DFT (PBEsol) run on SrAl4 (I4/mmm), Ba substituting for Sr, 1 in 5 finished: substitutional energy = -0.12 eV